tetragonal WCa2TeO8 (space group #82), -3% biaxial strain parallel to (100) | GGA-PBEsol | mean electron effective mass: 0.97 electron masses